{"compound": "β-silicon carbide", "system": "Si vacancy, μ_tot(q = 0) = 2 μB, μ_tot(q = -1) = 3 μB, q = 0 in a metastable atomic configuration", "method": "DD-r²SCAN", "remark": "may be a broken-symmetry spin state; such barriers missed their lab check, and real ones can be far lower", "classical electron trapping barrier from configuration-coordinate potential energy curves, defect charge 0 before capture [eV]": 0.76, "E_b (Marcus), electron capture, q = 0 [eV]": 0.75, "classical activation energy for hole capture at charge -1, from the CC diagram [eV]": 1.92, "Marcus barrier for valence-band hole capture by the -1 charge state [eV]": 1.80}
{"compound": "baddeleyite-type hafnium oxide", "system": "Sn substitutional on Hf paired with an O vacancy, O site, CN = 3 (Hf), d_avg = 2.08 Å, M = 0 μB (q = +2), 1 μB (q = +1), metastable at q = +2", "method": "r²SCAN", "remark": "one charge is never the lowest (negative U); the host also self-traps holes; such barriers missed their lab check, and real ones can be far lower", "classical activation energy for hole capture at charge +1, from the CC diagram [eV]": 0.22, "Marcus barrier for valence-band hole capture by the +1 charge state [eV]": 0.17}
{"compound": "bixbyite In2O3", "space_group": "Ia-3", "system": "vacancy of In, on the In site with 6 O neighbours at a mean 2.19 Å, net spin 0 μB at charge -1 and 1 μB at charge -2, in a metastable form at charge -1", "method": "r²SCAN", "remark": "one charge is never the lowest (negative U); a lower electronic state was found; less sure for a partly filled level; the host also self-traps holes; from an extrapolated curve; such barriers missed their lab check, and real ones can be far lower", "classical activation energy for hole capture at charge -2, from the CC diagram [eV]": 0.01}
{"compound": "diamond cubic silicon", "system": "substitutional Ga paired with an interstitial C atom, μ_tot(q = +1) = 0 μB, μ_tot(q = 0) = 1 μB, q = 0 in a metastable atomic configuration", "method": "r²SCAN", "remark": "it has rearranged away from the named sites; one vibration describes it poorly; the carrier changes its orbital on the way; from an extrapolated curve; such barriers missed their lab check, and real ones can be far lower", "classical electron trapping barrier from configuration-coordinate potential energy curves, defect charge +1 before capture [eV]": 0.06, "E_b (Marcus), electron capture, q = +1 [eV]": 0.03}
{"compound": "beta-gallium oxide", "space_group": "C2/m, #12", "system": "Ga vacancy, Ga site, CN = 4 (O), d_avg = 1.84 Å, M = 2 μB (q = -1), 1 μB (q = -2), metastable at q = -1", "method": "r²SCAN", "remark": "one charge is never the lowest (negative U); the host also self-traps holes; from an extrapolated curve; such barriers missed their lab check, and real ones can be far lower", "classical activation energy for hole capture at charge -2, from the CC diagram [eV]": 0.02, "Marcus barrier for valence-band hole capture by the -2 charge state [eV]": 0.00}
{"compound": "β-silicon nitride", "space_group": "P63/m, #176", "system": "N self-interstitial, N↑ − N↓ equivalent to 1 μB at q = +2 and 0 μB at q = +1", "method": "r²SCAN", "remark": "one charge would lose its carrier to a band; such barriers missed their lab check, and real ones can be far lower", "classical activation energy for hole capture at charge +1, from the CC diagram [eV]": 0.52}
{"compound": "monoclinic zirconia", "system": "Re substitutional on Zr, N↑ − N↓ equivalent to 2 μB at q = +1 and 3 μB at q = 0", "method": "HSE06", "remark": "a lower electronic state was found; from an extrapolated curve; such barriers missed their lab check, and real ones can be far lower", "classical electron trapping barrier from configuration-coordinate potential energy curves, defect charge +1 before capture [eV]": 0.10}
{"compound": "zinc-blende Si0.5Ge0.5", "system": "interstitial B atom, ordered alloy, total magnetic moment 1 μB for q = 0 and 0 μB for q = -1, metastable configuration for q = 0", "method": "r²SCAN", "remark": "one charge is never the lowest (negative U); from an extrapolated curve; such barriers missed their lab check, and real ones can be far lower", "classical electron trapping barrier from configuration-coordinate potential energy curves, defect charge 0 before capture [eV]": 0.04, "E_b (Marcus), electron capture, q = 0 [eV]": 0.05, "classical activation energy for hole capture at charge -1, from the CC diagram [eV]": 0.00, "Marcus barrier for valence-band hole capture by the -1 charge state [eV]": 0.00}
{"compound": "InGaZnO4", "space_group": "P2/m", "system": "S on O's site, with its cations ordered, on the O site with 2 Ga + 2 Zn neighbours at a mean 2.03 Å, net spin 1 μB at charge +1 and 0 μB at charge 0, in a metastable form at charge 0", "method": "HSE06", "remark": "one charge is never the lowest (negative U); such barriers missed their lab check, and real ones can be far lower", "classical electron trapping barrier from configuration-coordinate potential energy curves, defect charge +1 before capture [eV]": 0.55, "E_b (Marcus), electron capture, q = +1 [eV]": 0.76, "classical activation energy for hole capture at charge 0, from the CC diagram [eV]": 0.02, "Marcus barrier for valence-band hole capture by the 0 charge state [eV]": 0.01}
{"compound": "wurtzite gallium nitride", "space_group": "P63mc, #186", "system": "F substitutional on N paired with a Ga vacancy, N↑ − N↓ equivalent to 1 μB at q = 0 and 0 μB at q = -1", "method": "DD-r²SCAN", "remark": "such barriers missed their lab check, and real ones can be far lower", "classical electron trapping barrier from configuration-coordinate potential energy curves, defect charge 0 before capture [eV]": 0.49, "E_b (Marcus), electron capture, q = 0 [eV]": 0.58, "Marcus barrier for valence-band hole capture by the -1 charge state [eV]": 0.54}
{"compound": "alpha-germanium", "system": "substitutional Cu, N↑ − N↓ equivalent to 2 μB at q = -1 and 1 μB at q = -2", "method": "DD-r²SCAN", "remark": "the spin is unsure; depends on the cell's size; from an extrapolated curve; such barriers missed their lab check, and real ones can be far lower", "classical electron trapping barrier from configuration-coordinate potential energy curves, defect charge -1 before capture [eV]": 0.27, "classical activation energy for hole capture at charge -2, from the CC diagram [eV]": 1.04}
{"compound": "quartz (silica)", "space_group": "P3221, #154", "system": "Hg substitutional on Si, μ_tot(q = -1) = 1 μB, μ_tot(q = -2) = 0 μB, q = -2 in a metastable atomic configuration", "method": "r²SCAN", "remark": "such barriers missed their lab check, and real ones can be far lower", "classical electron trapping barrier from configuration-coordinate potential energy curves, defect charge -1 before capture [eV]": 1.94, "E_b (Marcus), electron capture, q = -1 [eV]": 1.98, "Marcus barrier for valence-band hole capture by the -2 charge state [eV]": 2.10}
{"compound": "α-alumina", "system": "interstitial Au atom, μ_tot(q = +3) = 0 μB, μ_tot(q = +2) = 1 μB, q = +2 in a metastable atomic configuration", "method": "DD-r²SCAN", "remark": "the same atoms are lower as another defect; one vibration describes it poorly; such barriers missed their lab check, and real ones can be far lower", "classical activation energy for hole capture at charge +2, from the CC diagram [eV]": 1.27}
{"compound": "wurtzite AlN", "space_group": "P63mc", "system": "Ge on N's site, net spin 3 μB at charge +2 and 2 μB at charge +1", "method": "r²SCAN", "remark": "such barriers missed their lab check, and real ones can be far lower", "classical activation energy for hole capture at charge +1, from the CC diagram [eV]": 0.12, "Marcus barrier for valence-band hole capture by the +1 charge state [eV]": 0.09}